Calculated properties

formula	case	theory	remark	Bader effective charge of the P being attacked [e]	Bader charge of the leaving oxygen [e]	Bader charge of the fluorine from the molecule [e]	Bader charge on the transferred H atom [e]
borophosphosilicate glass with three B and two P to 14 Si (modelled as Si28B6P4O75)	reaction P-O + HF → P-F + H-O of one molecule with one P-O bond, at one 1.56 Å bond picked for a low transition state, with the attacked P bonded to 4 O, and the leaving O to 1 P and 1 Si at an angle of 147° to the bond, in the product	r2SCAN+rVV10	the glass is a bond-switching model	3.80	-1.53	-0.81	0.70